First-principles data

PET-OMAD-S (machine-learned potential) gives Li₃Sn [Fm3̄m] (pressurized to 3 GPa) a minimum optical phonon frequency ω_min at the Γ point (imaginary modes negative) of 239.8 cm^-1.